{"formula": "cubic ZnPtSb", "sg": "F-43m", "xc": "DFT-r2SCAN", "per-atom electron population of the occupied Pt(5d) states": 9.2, "centre of gravity of the occupied Pt 5d states with respect to the Fermi energy [eV]": -3.81, "per-atom electron population of the occupied Zn(3d) states": 10, "centre of gravity of the occupied Zn 3d states with respect to the Fermi energy [eV]": -7.37, "per-atom electron population of the occupied Sb(5s) states": 1.8, "centre of gravity of the occupied Sb 5s states with respect to the Fermi energy [eV]": -9.81}
{"formula": "La2Ga2Si", "sg": "Cmcm", "xc": "DFT-r2SCAN", "volume per atom [Å³ per atom]": 24.6}
{"formula": "hexagonal In3AuAg2Ca3", "sg": "P-62m", "xc": "DFT-r2SCAN", "Ca 3d projected DOS at the Fermi level (states/eV per Ca atom)": 0.53, "Ag 4d projected DOS at the Fermi level (states/eV per Ag atom)": 0.038, "Au 5d projected DOS at the Fermi level (states/eV per Au atom)": 0.088, "In 5s projected DOS at the Fermi level (states/eV per In atom)": 0.037, "In 5p projected DOS at the Fermi level (states/eV per In atom)": 0.71}
{"formula": "orthorhombic RhFeMg2As2", "sg": "Ibam", "xc": "DFT-r2SCAN", "formation energy per atom [eV/atom]": -0.48}